Calculated properties

GGA-PBEsol run on YAuSi (P63mc), neutral Y vacancy (VY), supercell size: 24 atoms finished: DOS near E_F (about ±0.4 eV) = 0.399 states/eV per atom
SCAN+rVV10 run on Pd6AlIn (Fm-3m) finished: DOS near E_F (about ±0.4 eV) = 0.719 states/eV per atom
optB88-vdW run on Hf2Si (I4/mcm), Nb replacing Hf (NbHf), 25% Nb doping finished: DOS near E_F (about ±0.4 eV) = 0.462 states/eV per atom
mBEEF run on Ca3Pd9B2Sn (P-3m1), Na substituting for Ca (12-fold site), 1 in 6 finished: DOS near E_F (about ±0.4 eV) = 0.319 states/eV per atom
HSEsol run on TlSe-type InGaSe2 (I4/mcm), neutral Ga-on-Se antisite, 32-atom cell finished: DOS near E_F (about ±0.4 eV) = 0.091 states/eV per atom
GGA-PBEsol run on Ga5As3Te3 (Pmm2), neutral Ga vacancy (VGa) (next to 3 As and 1 Te), supercell size: 66 atoms finished: DOS near E_F (about ±0.4 eV) = 0.120 states/eV per atom
HISS run on Y2Ge (P31m), neutral Ge vacancy (site 2 of 2), 27-atom cell finished: DOS near E_F (about ±0.4 eV) = 0.841 states/eV per atom
HSE12 run on AgZn2MnS4 (I-42m), Al replacing Zn (AlZn), 1 of 8 replaced finished: DOS near E_F (about ±0.4 eV) = 0.184 states/eV per atom, spin polarization near E_F = 95.20 %, net μ_spin per cell = 17 μ_B, highest spin moment of any atom = 4.379 μ_B